DFT results

Calculations on a regular O atom (as a self-trapping site) near the interface of amorphous HfO2 on amorphous SiO2 (distance to interface 2 = 0.6 Å, in a-HfO₂, nearest neighbors 1 × Hf, 1 × Si) with HSE06 hybrid DFT (remark: one site in one model) yield a total spin magnetisation in charge state +1 of 1 μ_B and a Hirshfeld spin moment of the O atom carrying the most spin, charge state +1 of 0.73 μ_B.
With ωB97X-D3(BJ), we obtain for the reactant complex of the gas-phase ligand exchange Ni(C2H5)Cl + Zn(C2H5)2 → Ni(C2H5)2 + Zn(C2H5)Cl (singlet) a Ni-H Mayer bond index for the longer of the additional bonds between the reactant fragments of 0.13 and a sum of Hirshfeld charges on the atoms of the first reactant of 0.05 e.
Calculations on interstitially dissolved F in the subsurface region of CoSi₂(110) terminated by Co and Si (F coverage 4.9 atoms/nm² (4 per cell), most weakly bound atom at its most stable site 2.15–4.3 Å below the surface, the rest staying adsorbed) with rev-vdW-DF2 (remark: this method missed its lab check on pure metals; metastable, as a structure with another adatom moved lies lower) yield a ΔE relative to on-surface F of 3.24 eV.
With r²SCAN+rVV10, we obtain for a surface Hf atom (bonded to 4 O and 2 F, and to N of the adsorbate; 1.0 Å below the adsorbate-free surface's top heavy atom) beside intact adsorbed HNMe2 on fluorinated (001) surface of monoclinic HfO₂ with a bridging F coverage of 7.6 nm⁻² (at a coverage of 0.95/nm²) (remark: one of several forms of this termination; the surface is metastable, as it has a lower form) a distance from Hf to its nearest bonded O neighbour of 1.94 angstrom, a longest Hf–O bond length of 2.27 angstrom, a distance from Hf to its nearest bonded F neighbour of 2.10 angstrom, a longest Hf–F bond length of 2.17 angstrom and a hafnium–nitrogen bond distance to the adsorbate of 2.35 angstrom.
Calculations on a perovskite SrZrO₃ supercell of 8 formula units with 1 Zr replaced by In and 1 H added interstitially (lowest-energy configuration found, zero stress, space group P1) with r²SCAN+rVV10 (remark: not checked against measurements) yield an average Sr–ligand bond length of 2.660 angstrom, a min. Sr bond length of 2.453 angstrom, an ECN of Sr of 7.6, a maximum strontium offset with respect to its site in the ideal structure of 0.30 angstrom, an average Zr–ligand bond length of 2.098 angstrom and a min. Zr bond length of 1.965 angstrom.
Calculations on the vacancy-N pair (V_As–N_As) in ZB gallium monoarsenide (overall spin moment 0 μB when the defect charge is +3, 1 μB when it is +2) with HSE06 hybrid DFT (remark: one charge is never the lowest (negative U); such barriers missed their lab check, and real ones can be far lower) yield a hole capture barrier Eb (classical, CCD, initial charge state q = +2) of 0.02 eV and a hole capture barrier from Marcus theory (initial charge state +2) of 0.01 eV.
Calculations on the removal of one surface atom as IrO(g) on O-covered Ir(111) at a coverage of 15.7 O atoms/nm², starting from the clean surface (0.76 nm² supercell) with RPBE//r²SCAN+rVV10 (remark: not checked against measurements; a rebuilt layer, which a real surface needn't reach; an upper bound) yield a lowest-energy removal cost among the sites examined, any ligands taken off the surface of 4.86 eV.
With HSE06 hybrid DFT, we obtain for Si on C's site in 3C-SiC (F-43m) (net spin 1 μB at charge +1 and 0 μB at charge 0) (remark: such energies were too low in their lab check) a vertical optical emission energy, conduction band to defect, charge +1 before capture of 1.51 eV, an optical ionization energy (vertical) for electron detrapping from charge 0 of 2.19 eV and a vertical hole photoionization energy of the defect in charge state +1 of 0.72 eV.